DFT results

| crystal | case | functional | remark | result |
|---|---|---|---|---|
| a-InGaZnO4 cooled at a rate of 270 × 10¹² K/s | Zn atom (bonded to 4 O; 3.01 Å from the defect) at interstitial H (charge -1; as H on metal; nearest metals Zn at 1.6 Å, In at 1.8 Å, Ga at 2.5 Å, Zn at 3.0 Å and In at 3.2 Å) | r2SCAN | such values missed their lab check; a learned potential made the glass; usually not the lowest form at this charge | C_Q(⁶⁷Zn) 17.1 MHz; electric field gradient asymmetry parameter 0.70 |
| amorphous In-Ga-Zn oxide (In:Ga:Zn = 1:1:2) | Zn atom (bonded to 4 O; 3.26 Å from the defect) at an O vacancy holding one H (charge +1; as H on metal; the missing O was bonded to 1 Ga and 2 Zn; nearest metals Ga at 1.8 Å, Zn at 2.0 Å, Zn at 2.5 Å, Zn at 3.5 Å and Zn at 3.7 Å) | r2SCAN | such values missed their lab check; a learned potential made the glass | C_Q(⁶⁷Zn) 14.4 MHz; electric field gradient asymmetry parameter 0.68 |
| amorphous In-Ga-Zn-O (In:Ga:Zn = 5:1:3) | Zn atom (bonded to 4 O at 1.92 to 2.10 Å), defect-free, quenched sample 3 | r2SCAN with semicore states | such values missed their lab check; a learned potential made the glass | C_Q(⁶⁷Zn) -23.9 MHz |
| amorphous In-Zn oxide (In:Zn = 1:3) | Zn atom (bonded to 4 O at 1.91 to 2.06 Å), defect-free, quenched sample 3 | LAK on r2SCAN geometries | such values missed their lab check; a learned potential made the glass | C_Q(⁶⁷Zn) 19.0 MHz |
| amorphous In-Ga-Zn oxide (In:Ga:Zn = 1:1:4) | Zn atom (bonded to 4 O; 3.66 Å from the defect) at interstitial H (charge -1; as a hydroxyl; nearest metals Zn at 2.2 Å, Zn at 2.7 Å, In at 2.7 Å, Zn at 2.7 Å and Zn at 2.8 Å) | HSE06 on r2SCAN geometries | such values missed their lab check; a learned potential made the glass; it may ionize in a larger cell; metals trap two of the electrons, and in HSE06 such forms are almost never as stable as charge +1 | C_Q(⁶⁷Zn) -26.1 MHz |
| amorphous In-Ga-Zn-O (In:Ga:Zn = 2:1:2) | Zn atom (bonded to 4 O; 3.24 Å from the defect) at interstitial H (charge -1; as a hydroxyl; nearest metals Zn at 2.6 Å, In at 2.7 Å, In at 2.7 Å, Zn at 2.9 Å and In at 2.9 Å) | HSE06 on r2SCAN geometries | such values missed their lab check; a learned potential made the glass; it may ionize in a larger cell; metals trap two of the electrons, and in HSE06 such forms are almost never as stable as charge +1 | C_Q(⁶⁷Zn) 19.1 MHz |
| amorphous In-Ga-Zn-O (In:Ga:Zn = 3:1:2) | Zn atom (bonded to 4 O at 1.91 to 1.99 Å), defect-free, quenched sample 2 | r2SCAN with semicore states | such values missed their lab check; a learned potential made the glass | C_Q(⁶⁷Zn) -19.7 MHz |
| amorphous In-Ga-Zn-O (In:Ga:Zn = 1:3:2) | Zn atom (bonded to 4 O; 2.67 Å from the defect) at an O vacancy holding one H (charge -1; as H on metal; the missing O was bonded to 1 In, 1 Ga and 1 Zn; nearest metals Zn at 1.5 Å, Ga at 1.6 Å, In at 2.4 Å, Ga at 3.1 Å and Zn at 3.3 Å) | HSE06 on r2SCAN geometries | such values missed their lab check; a learned potential made the glass; the structure isn't a minimum in HSE06; metals trap two of the electrons, and in HSE06 such forms are almost never as stable as charge +1 | C_Q(⁶⁷Zn) -12.4 MHz |
| amorphous In-Ga-Zn oxide (In:Ga:Zn = 2:2:1) | Zn atom (with a share of the trapped electrons; neighbours O at 2.03, 2.10 and 2.18 Å; nearest metal Ga at 2.50 Å; 4.5 Å from the defect) at interstitial H (charge -1; as a hydroxyl; nearest metals Zn at 2.5 Å, In at 2.7 Å, In at 2.8 Å, Ga at 2.9 Å and Zn at 2.9 Å) | HSE06 on r2SCAN geometries | such values missed their lab check; a learned potential made the glass; it may ionize in a larger cell; metals trap two of the electrons, and in HSE06 such forms are almost never as stable as charge +1; includes a lasting rearrangement of the glass | C_Q(⁶⁷Zn) 17.2 MHz; electric field gradient asymmetry parameter 0.53 |
| In-Zn-O in the amorphous phase (In:Zn at. ratio 1:1) | Zn atom (neighbours O at 1.90, 1.94 and 2.00 Å; H at 1.69 Å; nearest metal Zn at 2.88 Å; 1.69 Å from the defect) at an O vacancy holding one H (charge +1; as H on metal; the missing O was bonded to 3 In and 1 Zn; nearest metals Zn at 1.9 Å, In at 2.2 Å, In at 2.6 Å, In at 2.7 Å and Zn at 2.7 Å) | r2SCAN | such values missed their lab check; a learned potential made the glass | C_Q(⁶⁷Zn) 16.1 MHz; electric field gradient asymmetry parameter 0.21 |
| amorphous In-Ga-Zn-O (In:Ga:Zn = 1:4:1) | Zn atom (bonded to 4 O; 3.42 Å from the defect) at an O vacancy (charge +2; the missing O was bonded to 1 In and 2 Ga; nearest metals Ga at 2.6 Å, In at 2.7 Å, Ga at 3.1 Å, Ga at 3.3 Å and Zn at 3.4 Å) | LAK on r2SCAN geometries | such values missed their lab check; a learned potential made the glass; includes a lasting rearrangement of the glass | C_Q(⁶⁷Zn) 22.7 MHz |
| amorphous In-Ga-Zn-O (In:Ga:Zn = 1:2:1) | Zn atom (bonded to 5 O at 1.88 to 2.32 Å), defect-free, quenched sample 2 | HSE06 on r2SCAN geometries | such values missed their lab check; a learned potential made the glass | C_Q(⁶⁷Zn) -24.3 MHz |
| amorphous In-Zn oxide (In:Zn = 1:5) | Zn atom (bonded to 4 O; 3.84 Å from the defect) at interstitial H (charge +1; as a hydroxyl; nearest metals Zn at 2.4 Å, In at 2.8 Å, Zn at 2.8 Å, Zn at 2.8 Å and In at 2.9 Å) | r2SCAN | such values missed their lab check; a learned potential made the glass; includes a lasting rearrangement of the glass | C_Q(⁶⁷Zn) -24.2 MHz; electric field gradient asymmetry parameter 0.73 |
| amorphous In-Ga-Zn-O (In:Ga:Zn = 5:1:6) | Zn atom (with a share of the trapped electrons; neighbours O at 1.94, 1.96 and 2.03 Å; nearest metal In at 2.64 Å; 2.23 Å from the defect) at an O vacancy (charge 0; the missing O was bonded to 2 In and 2 Zn; nearest metals In at 1.4 Å, Zn at 2.2 Å, Zn at 2.6 Å, Zn at 2.6 Å and In at 2.7 Å) | LAK on r2SCAN geometries | such values missed their lab check; a learned potential made the glass | C_Q(⁶⁷Zn) -17.1 MHz; electric field gradient asymmetry parameter 0.51 |
| In-Zn-O in the amorphous phase (In:Zn at. ratio 1:2) | Zn atom (bonded to 3 O; to 4 O without the defect; 2.44 Å from the defect) at an O vacancy (charge 0; the missing O was bonded to 1 In and 3 Zn; nearest metals In at 1.3 Å, Zn at 1.7 Å, Zn at 2.4 Å, Zn at 2.6 Å and Zn at 3.5 Å) | HSE06 on r2SCAN geometries | such values missed their lab check; a learned potential made the glass | C_Q(⁶⁷Zn) 33.0 MHz |
| amorphous In-Ga-Zn-O (In:Ga:Zn = 1:3:6) | Zn atom (bonded to 4 O at 1.88 to 2.12 Å), defect-free, quenched sample 2 | LAK on r2SCAN geometries | such values missed their lab check; a learned potential made the glass; the sign means little, as η is near 1 | C_Q(⁶⁷Zn) -27.8 MHz |